compound & method & remark & result \\
\hline
Ru–ring bond cleavage in Ru(cyclo[CCHCHCHCH])(CH$_{3}$)(CO)$_{2}$* on Ru(0001) to give adsorbed Ru(CH$_{3}$)(CO)$_{2}$ and adsorbed cyclo[CCHCHCHCH] & harmonic transition-state theory on r2SCAN+rVV10//rev-vdW-DF2 & the same calculation in rev-vdW-DF2 missed its lab check on barriers & log10 of the forward rate constant in s⁻¹ at 200 °C 2.2; log10 of the forward rate constant in s⁻¹ at 300 °C 4.0; log10 of the forward rate constant in s⁻¹ at 400 °C 5.4; log10 of the reverse rate coefficient in s⁻¹ per surface site at 300 °C, for unit coverages of the reacting species 10.4 \\
splitting of SiI$_{2}$(CH$_{3}$)$_{2}$* into co-products SiI$_{2}$CH$_{3}$* and CH$_{3}$* on the (110) face of molybdenum & harmonic transition-state theory on optB88-vdW//rev-vdW-DF2 & the same calculation in rev-vdW-DF2 missed its lab check on barriers; the path may rise further; it probably has a faster way to split; only an estimate, as no saddle converged; further bonds break past the saddle & log10 of the forward rate constant in s⁻¹ at 200 °C 8.5; log10 of the forward rate constant in s⁻¹ at 300 °C 9.1; log10 of the forward rate constant in s⁻¹ at 400 °C 9.5; log10 of the reverse rate coefficient in s⁻¹ per surface site at 300 °C, for unit coverages of the reacting species 5.8; log10 of the reactive uptake coefficient per gas-surface collision at T = 300 °C 0.0 \\